Benchmark for LuNiBC (P4/nmm)

Band gap
- calculated, DFT (PBEsol): 0.00 eV
- calculated, DFT (PBE): 0.00 eV
- calculated, r2SCAN+rVV10: 0.00 eV
- calculated, DFT (r2SCAN): 0.00 eV
- calculated, DFT (LDA): 0.00 eV
- expt.: 0 eV (a metal, no gap)